## α-AlF3(01-12) at its fivefold site, ligand transfer F* + SiCl3(CH3) → Cl* + SiFCl2(CH3), which hands Cl to a top Al atom (originally bonded to 5 F), 1.92 nm² cell
RPBE//r²SCAN+rVV10 results
remark: r2SCAN+rVV10 missed its lab check on barriers; a more strongly bound state lies off this path; the ligand ends on another atom
overall energy barrier, desorption included (largest energy rise from any state to any later state): 1.05 eV

## Si(111), with one CH3 on each top Si atom, one impact of a neutral 25 eV Ar atom, incident along the normal, on a line that passes 1.03 Å from H 2.3 Å above the top and 1.30 Å from H 2.3 Å above the top, slab at 0 K, depths below the host's highest atom, negative above it
r²SCAN molecular dynamics results
remark: one trajectory, not a mean
projectile depth at 41 fs: -1.29 Å
projectile depth at 49.2 fs: -0.68 Å
projectile depth at 84.9 fs: 1.17 Å
projectile depth at 110.8 fs: 2.17 Å
projectile depth at 135.3 fs: 2.20 Å
projectile depth at 294.5 fs: 1.39 Å

## MFM capacitor at V = 0 (film: Pca21 Hf0.5Zr0.5O2 (111), both electrodes: Ru (0001)), 6 cation planes thick, ordered alloy, hcp Ru strained to fit the film, abrupt single-domain model, polarization counted from cubic fluorite, polarized from bottom to top, with one O vacancy just above cation plane 4 from the bottom (by its place in the cubic fluorite), on a site that is fourfold in the bulk, one per 45 Å², neutral cell
spin-polarized r²SCAN+rVV10 on geometries relaxed without spin results
remark: not checked against measurements
uncorrected E_vac relative to O2 at 0 K: 6.50 eV

## 4H-SiC (P63mc), La on C's site, 4H polytype, hexagonal (h) C site, charge +2, 1 unpaired electron, La relaxed off the site, no free-carrier scattering, 1e20 defects/cm³, averaged over directions
r²SCAN + T-matrix and Boltzmann transport results
remark: this method missed its lab check on dopants that give free carriers; the defect's scattering is probably a little low; leaves out scattering by the defect's spin or reorientation
reduction in lattice thermal conductivity at room temperature: 73 %
excess thermal resistivity at room temperature: 6.4 m K/kW

## isolated Ni adatom at the A-type step (square microfacet) of Ti(0001)
transition-state theory on PBEsol results
remark: the same calculation in r2SCAN+rVV10 missed its lab check on barriers
step-edge diffusion hop rate per path along the lower side of the step at 25 °C: 1.6e+06 s⁻¹
step-edge diffusion hop rate per path along the lower side of the step at 100 °C: 3.1e+07 s⁻¹
step-edge diffusion hop rate per path along the lower side of the step at 250 °C: 8.8e+08 s⁻¹
step-edge diffusion hop rate per path along the lower side of the step at 400 °C: 5.6e+09 s⁻¹

## non-crystalline In–Ga–Zn oxide with [In]:[Ga]:[Zn] = 1:1:4, Zn atom (bonded to 4 O at 1.91 to 2.09 Å) (the higher in coupling of 2 such), defect-free, quenched sample 6
r²SCAN with semicore states results
remark: such values missed their lab check; a learned potential made the glass
C_Q(⁶⁷Zn): 22.8 MHz

## tetragonal (P42/nmc) ZrO2 with Sc on 12.5% of the cation sites and Mo on 6.25% of the cation sites, stress-free, one quasi-random Zr26Sc4Mo2O64 cell
LDA results
remark: the same calculation in r2SCAN+rVV10 missed its lab check
relative energy with respect to the ferroelectric Pca2_1 phase: -15.7 meV per formula unit

## N replacing O near the interface of an amorphous HfO2 layer on amorphous InGa3Zn2O8, 2.3 Å into the amorphous InGa3Zn2O8 from interface 1, at a site bonded to 2 Ga + 1 In
HSE06 results
remark: one site in one model; this method missed its lab check
isotropic 14N hyperfine splitting constant of the atom bearing the most spin density, in the 0 charge state: 34.2 MHz

## amorphous Ga-Zn-O with Ga:Zn = 1:1, O atom (bonded to 2 Ga and 1 Zn at 1.84 to 1.97 Å) (the higher in coupling of 2 such), defect-free, quenched sample 3
LAK on r²SCAN geometries results
remark: such values missed their lab check; a learned potential made the glass
oxygen-17 quadrupolar coupling C_Q: 5.60 MHz

## AlAs (space group F-43m) doped with 6.8×10²⁰ cm⁻³ Si occupying 3.12% of the Al sublattice, periodic array of neutral dopants, at the undoped r2SCAN lattice
r2SCAN results
remark: not checked against measurements
average relative lattice constant change expected on relaxing the supercell: -0.120 %
linear lattice strain per unit dopant concentration: -1.75 Å3
calculated energy gap change attributable purely to doping-induced lattice strain: -0.005 eV

## clean Ir(111), band of the antisymmetric deformation of CH3 bonded to Ir (2 modes per cell) at the reacting site before the step Me* + H* → CH4 (earlier: CH4 dissociates at a bond to H), 1.0 nm² cell
PBEsol results
remark: such values missed their lab check in r2SCAN+rVV10
ω_harm (intensity-weighted mean): 1350 cm-1

## non-crystalline In–Ga–Zn oxide with [In]:[Ga]:[Zn] = 3:1:1, In atom (bonded to 5 O; to 6 O without the defect; 3.31 Å from the defect) at an O vacancy holding two H (charge +2; as one H on metal and a hydroxyl; the missing O was bonded to 4 In; nearest metals In at 2.1 Å, In at 2.5 Å, In at 2.6 Å, In at 3.1 Å and In at 3.7 Å)
HSE06 on r²SCAN geometries results
remark: such values missed their lab check, which had only other elements; a learned potential made the glass
¹¹⁵In NQCC (C_Q): 222 MHz

## atomic H adsorbed on Si-terminated CoSi2(111) precovered with 2.7 (Cp) per nm², 1.49 nm² cell
rev-vdW-DF2 results
remark: this method missed its lab check on clean surfaces; the search may have missed a lower arrangement of the layer
energy of formation from H2(g): -0.36 eV

## α-cristobalite SiO2(101) with 4.9 single silanols per nm², reaction O-Cu(hfac)* + H2O → O-Cu(OH)* + Hhfac (co-reactant's ligand exchange; following O-H* + Cu(hfac)2 → O-Cu(hfac)* + Hhfac; the grafted Cu is bonded to one O of the surface), 1.63 nm² cell
transition-state theory on r²SCAN+rVV10 results
remark: this method missed its lab check on barriers; a higher saddle may lie on the way; the products lie above the transition state
log10 of the rate constant in s⁻¹ from the adsorbed state at 400 °C: 3.3

## the reaction MoH2(EtCp)2* → MoH(EtCp)2* + H* on Mo(110) precovered with 1.7 (EtCp) per nm², 1.75 nm² cell
RPBE//rev-vdW-DF2 results
ETS − E(gas-phase reactant): -0.32 eV
ΔΔE_TS (covered − clean, each vs. gas phase): 1.64 eV

## wurtzite GaN (P63mc), Li on Ga's site next to Sc on Ga's site, charge -1, spin 1/2, about C1 symmetry, nucleus: Sc with 4 N at 1.99 to 2.11 Å, part of the defect, 4.65 Å from the atom with the most spin
DD-PBE0 on HSE06 geometries results
Voronoi spin population of the atom: 0.002 electrons

## fluorinated monoclinic HfO2(-111), with 18.3 F per nm², after adding 6.1 HF per nm², one impact of a neutral 50 eV Ar atom, incident along the normal, on a line that passes 1.12 Å from H 2.2 Å below the top and 0.58 Å from O 2.9 Å below the top, slab at 0 K, depths below the host's highest atom, negative above it
r²SCAN molecular dynamics results
remark: the total energy wasn't well conserved; one trajectory, not a mean
instantaneous slab kinetic energy (t = 269.9 fs): 16.22 eV

## F_O in an amorphous HfO2/amorphous SiO2 stack between TiN(001) electrodes with 1.7 excess O per nm², 5.4 Å from the electrode's outer plane at interface 1 (with the amorphous HfO2), in the amorphous HfO2, at a site bonded to 4 Hf, 8.6×10¹³ per cm²
r2SCAN results
remark: one site in one model; includes another atom's leaving its site; includes a wider rearrangement of the stack; not checked against measurements
defect formation energy for electrons exchanged with the electrode Fermi level, with respect to F2 and O2 molecules: -0.26 eV

## SrTiO3–SrZrO3 perovskite superlattice with (001) orientation, 1 and 3 cation planes in turn, stress-free, space group Pc
DD-PBE0 on r²SCAN+rVV10 geometries results
remark: not checked against measurements
calculated bandgap: 4.88 eV

## ALD cycle of NiCp2 then H2 depositing Ni thermally on Ni(111), doses: 10 Pa for 2 s then 100 Pa for 10 s, with 5 s purges
a mean-field microkinetic model on optB88-vdW//rev-vdW-DF2 (worse than guessing on published processes) results
remark: this model missed its lab check; the model has no sink for the precursor's carbon, so any that stays limits growth; self-limited growth, with solid C favoured
net growth per cycle (GPC) of Ni at 200 °C: 0.39 atoms/nm²

## Si vacancy near the nitrided SiO2/4H-SiC interfaces on both polar faces, 3.8 Å into the 4H-SiC from interface 2, the C face, (000-1), of 4H-SiC against nitrided SiO2, at a site bonded to 4 C, Fermi level at the VBM of 4H-SiC, against Si
HISS results
remark: one site in one model; the defect moves or rebonds away from this site; its rebonding leaves an atom further out short of a bond; not checked against measurements
E_f (q = +2): 4.05 eV
E_f (q = +1): 5.42 eV

## OH-covered a-Ta2O5 with 4.7 OH nm⁻², reaction O-H* + O-Hf(NEtMe)3* → (O)2Hf(NEtMe)2* + HNEtMe (later ligand exchange; following O-H* + Hf(NEtMe)4 → O-Hf(NEtMe)3* + HNEtMe; the grafted Hf is bonded to one O and one OH of the surface), 1.27 nm² cell
ωB97M-V//r²SCAN+rVV10 results
remark: r2SCAN+rVV10 missed its lab check on barriers; may be largely strain; one patch of a glass that a learned potential made
Ea, largest rise from a local minimum to a saddle point: 0.09 eV
barrier for the back reaction of the adsorbed products: 1.43 eV
overall activation energy, largest rise from any state to a later one, with desorption included: 1.07 eV

## clean Cu(111), P atom (bonded to 3 N, and to Cu of the surface) of intact adsorbed P(NMe2)3, coverage 1.14 per nm²
r²SCAN+rVV10 results
shortest P–N bond: 1.68 Å
maximum P–N bond length: 1.71 Å
P–Cu(surf) bond length: 2.30 Å
z coordinate relative to the highest non-hydrogen atom of the slab without adsorbate: 2.6 Å

## Cd-doped Ge (Fd-3m, 3.4×10²⁰ cm⁻³, 0.781 at.% substitutional Cd), periodic array of neutral dopants, at the undoped r2SCAN lattice, no spin-orbit coupling, conduction band edge taken at L
TASK on r²SCAN geometries results
remark: not checked against measurements; one dopant per cell can't show mixed charge states
free-hole-to-acceptor ratio p/NA: 2